Calculated properties

Formula  System  Functional  Remark  Result
N on O's site with added H near the interface of amorphous SiO2 on amorphous InGaZnO4 (model 2)  6.4 Å from interface 1 on the amorphous InGaZnO4 side  HSE06  one site in one model; includes a wider rearrangement of the stack; an unsure charge correction; the defect moves or rebonds away from this site; its depth differs with its charge; not checked against measurements  binding energy with respect to atomic H (positive = exothermic binding), q = +4 → +4 2.72 eV
Fe on In's site with added H near the interface of amorphous HfO2 on amorphous In2O3  3.0 Å into the amorphous In2O3 from interface 1  r2SCAN  one site in one model; not checked against measurements  binding energy with respect to atomic H (positive = exothermic binding), q = +1 → +1 4.18 eV; Eb(H) at EF = EC of a-In2O3 (vs. free H atom, Eb > 0 means bound) 4.18 eV
P on Si's site with added H near the interface of nitrided SiO2 on the polar faces of 4H-SiC  5.8 Å inside 4H-SiC at interface 1 with nitrided SiO2 (Si face, (0001))  r2SCAN  one site in one model; the passivant doesn't stay bonded at the defect; not checked against measurements  H binding energy EB w.r.t. the free atom in the p-type limit (EF at the VBM of 4H-SiC, positive means bound) 0.95 eV
oxygen vacancy with added hydrogen near the interface between SiO2 and (001) silicon  0.3 Å deep in Si, measured from interface 1  r2SCAN  one site in one model; not checked against measurements  binding energy with respect to atomic H (positive = exothermic binding), q = +1 → +1 4.73 eV; BE relative to gas-phase atomic H (EF − EV = 0 in Si, positive = favorable binding) 1.78 eV; BE relative to gas-phase atomic H (EF = (EC + EV)/2 of Si, positive = favorable binding) 1.40 eV